ZrCoZn5 [P4/mmm] was studied in LDA, where its density of states within about 0.2 eV of the Fermi level equals 0.700 states/eV per atom. Within PBEsol, α-WB [I4_1/amd, No. 141] is found to have a density of states within about 0.2 eV of the Fermi level of 0.300 states/eV per atom. Within r2SCAN, rhombohedral Al2B3P4As [R3m, No. 160] ((0001) in-plane biaxial strain of -3%, no out-of-plane cell relaxation) is found to have an energy relative to the unstrained cell of 26.22 meV/atom and a mean in-plane stress, positive in tension of -9.563 GPa. Within HSE06+D3, C11H24Cl6In2Te2 [P-1] is found to have a density of 2.297 g/cm³, a mean distance to the nearest neighbour of 1.384 Å, a lattice constant a of 6.690 Å, a lattice constant b of 12.61 Å, a lattice constant c of 14.73 Å and a mean distance from the In site to its 3 nearest neighbours of 2.367 Å. Within PBEsol, monoclinic Na2I3Br [C2/m, No. 12] is found to have a mean electron mass of 0.36 electron masses. Within PBEsol, rhombohedral Al2Co2Ti [R3m, No. 160] is found to have a lattice constant a of 2.740 Å, a lattice constant c of 29.98 Å, a density of 5.614 g/cm³, a mean distance to the nearest neighbour of 2.465 Å, a shortest distance from Co to its first shell of neighbours of 2.455 Å and a longest distance from Co to its first shell of neighbours of 2.740 Å. monoclinic ZrHgCu2S2Te2 [C2, No. 5] was studied in r2SCAN, where its hole mass (harmonic mean over directions) equals 0.617 m_e. cubic Al2Pd [Fm-3m, No. 225] ((110) in-plane biaxial strain of -1.5%, no out-of-plane cell relaxation) was studied in PBEsol, where its density of states within about 0.2 eV of the Fermi level equals 0.377 states/eV per atom, its mean Fermi velocity equals 10.65 10⁵ m/s, its energy relative to the unstrained cell equals 6.274 meV/atom and its mean in-plane stress, positive in tension equals -4.210 GPa. trigonal B4Al2PSb5 [P3m1, No. 156] was studied in HSE06 (remark: doubtful: it includes the strain energy of another functional's geometry), where its energy of formation equals 0.17 eV per atom. Within MACE-MPA-0 (machine-learned potential), tetragonal Ag6PNbS8 [P-4m2, No. 115] (remark: without LO-TO splitting) is found to have a top optical phonon of 516 cm⁻¹. ZnHgSSe [P3m1] (-1.5% biaxial strain in the (10-10) plane) was studied in TASK, where its hole mass (harmonic mean over directions) equals 0.347 m_e. Within PBEsol, RbIrPO6 [P312] (remark: doubtful) is found to have an energy of formation of -1.46 eV per atom.